Q: What does DFT (r2SCAN) give for a W_{B} center in cubic BAs (F-43m) (relaxed off-site W, interstitial–vacancy-like configuration, defect charge -1) (remark: rough, as its electronic state depends on the k-points)?
A: The W–As distance (7th nearest As among the neighbors of W and of its original site) is 4.00 Å and the radial force constant for the 7th shortest W–As contact (counting As atoms neighbouring W or its unrelaxed site) is 1.4 eV/Å².